HSE gives Al on Zn's site next to interstitial H in ZnTe in F-43m (in its lowest form at each charge) (remark: the pair may not be bound; not checked against measurements) a (2+/0) defect level above the top of the valence band of 0.49 eV, a ∂(ε(+2/0) − E_VBM)/∂P of -75 meV/GPa and a ∂(E_CBM − ε(+2/0))/∂P of 184 meV/GPa.
DD-RSH-CAM + a hydrogenic model with r2SCAN's band mass gives interstitial Li in α-SnO in P4/nmm (remark: an unsure finite-size correction; a lower state may be missing; the host's gap may be too wide; this method missed its lab check) a (+/0) defect level above the top of the valence band of 0.55 eV.
HSE gives F on the Te site (FTe) in 2H-molybdenum ditelluride (remark: this method missed its lab check) a (+/0) defect level above the top of the valence band of 0.50 eV and a (+/0) defect level below the bottom of the conduction band of 0.70 eV.
HSE gives a pair made of a H interstitial and a N monovacancy (H_i–V_N) in beta-silicon nitride in P6_3/m (N site type: 3 × Si at mean 1.73 Å, spin polarization 0 μB at q = +2 and 1 μB at q = +1) (remark: one charge is never the lowest (negative U)) a (2+/+) defect level above the top of the valence band of 2.28 eV and a (2+/+) defect level below the bottom of the conduction band of 3.48 eV.
HSE predicts that a pair made of a H interstitial and Sn on the Si site (H_i–Sn_Si) in α-quartz silicon dioxide (lowest-energy structure taken separately for each charge) (remark: not checked against measurements) has a (0/-) defect level above the top of the valence band of 4.29 eV.
DD-r2SCAN predicts that a pair made of substitutional S and substitutional In (SSi–InSi) in silicon (total magnetic moment 0 μB for q = +1 and 1 μB for q = 0) has a (+/0) defect level above the top of the valence band of 0.88 eV and a (+/0) defect level below the bottom of the conduction band of 0.26 eV.
DD-r2SCAN gives a pair made of Ta on the Hf site and Ga on the Hf site (TaHf–GaHf) in HZO in Pc (ordered alloy, lowest-energy configuration for each charge state) (remark: its two charges lie on unlike sites or axes; not checked against measurements) a (-/2-) defect level above the top of the valence band of 5.80 eV, a ∂(ε(-1/-2) − E_VBM)/∂P of 35 meV/GPa and a ∂(E_CBM − ε(-1/-2))/∂P of -22 meV/GPa.
DD-r2SCAN predicts that W on the Hf site (WHf) in o-hafnia in Pca2_1 (total magnetic moment 0 μB for q = -4 and 1 μB for q = -5) (remark: one charge is never the lowest (negative U); an unsure charge correction; the host itself traps this carrier about as well) has a (4-/5-) defect level above the top of the valence band of 6.23 eV and a (4-/5-) defect level below the bottom of the conduction band of 0.64 eV.
HSE gives C on the Zr site (CZr) in zircon-type ZrSiO4 (remark: the host's gap may be too narrow) a (0/-) defect level above the top of the valence band of 4.01 eV, a (0/-) defect level below the bottom of the conduction band of 2.45 eV, a (-/2-) defect level above the top of the valence band of 4.72 eV, a (-/2-) defect level below the bottom of the conduction band of 1.73 eV, a (2-/3-) defect level above the top of the valence band of 5.58 eV and a (2-/3-) defect level below the bottom of the conduction band of 0.88 eV.
DD-r2SCAN gives a pair made of an O monovacancy and N on the O site (VO–NO) in monoclinic gallium(III) oxide (at O sites with 4 Ga neighbors (average 2.01 Å) and 3 Ga neighbors (average 1.87 Å), spin moment 1 μB in the +2 charge state and 0 μB in the +1 charge state, with the +1 charge state in a metastable structure) a (2+/+) defect level above the top of the valence band of 3.12 eV and a (2+/+) defect level below the bottom of the conduction band of 2.42 eV.
HSE gives B on C's site next to a vacancy of C in C in Fd-3m (net spin 2 μB at charge -1 and 1 μB at charge -2) (remark: the pair isn't bound at some charges) a (-/2-) defect level above the top of the valence band of 4.31 eV and a (-/2-) defect level below the bottom of the conduction band of 0.99 eV.
r²SCAN predicts that a pair made of an O interstitial and a Si antisite on the C site (O_i–Si_C) in 4H-silicon carbide (hexagonal C site, spin moment 1 μB in charge state -1 and 0 μB in charge state -2) (remark: one charge is never the lowest (negative U); this method missed its lab check) has a (-/2-) defect level above the top of the valence band of 2.00 eV and a (-/2-) defect level below the bottom of the conduction band of 0.61 eV.
DD-RSH-CAM predicts that Ag on the Y site (AgY) in yttrium aluminum garnet (Y3Al5O12) (remark: less sure for a partly filled d or f shell; the host's gap may be too wide) has a (+/0) defect level above the top of the valence band of 2.03 eV, a (+/0) defect level below the bottom of the conduction band of 6.05 eV, a (0/-) defect level above the top of the valence band of 2.47 eV, a (0/-) defect level below the bottom of the conduction band of 5.61 eV, a (-/2-) defect level above the top of the valence band of 3.74 eV and a (-/2-) defect level below the bottom of the conduction band of 4.34 eV.
G0W0@r2SCAN + r2SCAN relaxation energies predicts that Zr on the Zn site (ZrZn) in MgZn3Se4 in P-43m (ordered alloy) (remark: less sure for a partly filled d or f shell; the host's gap may be too narrow; not converged with the cell's size; not checked against measurements) has a (2+/+) defect level above the top of the valence band of 1.79 eV.
HSE gives Cr on the Mg site (CrMg) in magnesia (total magnetic moment 3 μB for q = +1 and 4 μB for q = 0) a (+/0) defect level above the top of the valence band of 4.47 eV and a (+/0) defect level below the bottom of the conduction band of 2.07 eV.
DD-PBE0 on r2SCAN geometries gives one excess Pt atom in hydrogenated a-SiCN at 39 at.% H (ensemble mean over amorphous models, lowest-energy site in each) (remark: not checked against measurements; the glass is a bond-switching model; charge or spin leaves the guest in some cells; this method may prefer other sites; inside a band) a (3+/2+) defect level above the top of the valence band of -0.39 eV.